DFT results

| Crystal | Symmetry | System | Functional | Remark | Result |
|---|---|---|---|---|---|
| Mg2Pt4Pd2B | - | (101)-oriented film, about 9 Å thick ({111} on the underlying cubic axes), with Cd for the outermost Mg | BEEF-vdW | doubtful | electronic density of states near the Fermi level (within about 0.2 eV) 0.499 states/eV per atom |
| HoTiGe(001) surface | P4/nmm | 7.6 Å film | r²SCAN | doubtful: the cell isn't fully relaxed | electronic density of states near the Fermi level (within about 0.2 eV) 1.769 states/eV per atom; spin polarisation near the Fermi level -82.04 %; maximum site-projected spin moment 3.805 μB |
| Hf2Mo3Si4 | P21/c | (010) surface, 10.0 Å film | vdW-DF3-opt2 | - | electronic density of states near the Fermi level (within about 0.2 eV) 0.566 states/eV per atom |
| Ta3Mo2Rh | Cmmm | - | vdW-DF-cx | - | electronic density of states near the Fermi level (within about 0.2 eV) 0.454 states/eV per atom |
| Sc3Ru2Co(110) surface | P4/mmm | 8.9 Å film | r²SCAN+rVV10 | - | electronic density of states near the Fermi level (within about 0.2 eV) 0.918 states/eV per atom |
| HfNbCSn | P-3m1 | (11-20) surface, 8.2 Å film | HSE | - | electronic density of states near the Fermi level (within about 0.2 eV) 0.401 states/eV per atom |
| Hf2ZrTiN4(11-20) surface | P3m1 | 7.7 Å film | rev-vdW-DF2 | - | electronic density of states near the Fermi level (within about 0.2 eV) 0.522 states/eV per atom |
| AgCu(100) surface | P4/nmm | 8.5 Å film | r²SCAN | - | electronic density of states near the Fermi level (within about 0.2 eV) 0.295 states/eV per atom |
| TiPt2 | Immm | (010) surface, 7.5 Å film | GGA-PBEsol | - | electronic density of states near the Fermi level (within about 0.2 eV) 1.114 states/eV per atom |
| Ta2W3Mo2 | - | (10-11) film, about 11 Å thick (on the ordered crystal's own axes), with Nb for the outermost Ta | GGA-PBEsol | - | electronic density of states near the Fermi level (within about 0.2 eV) 0.740 states/eV per atom |
| UFe2Si2 | I4/mmm | - | vdW-DF-cx+SOC | - | electronic density of states near the Fermi level (within about 0.2 eV) 1.067 states/eV per atom; maximum site-projected spin moment 0.096 μB; largest single-atom μ_orb (magnitude) 0.073 μB |
| MgZrZn2 | P4/mmm | (110) surface, 8.7 Å film | HSE | - | electronic density of states near the Fermi level (within about 0.2 eV) 0.487 states/eV per atom |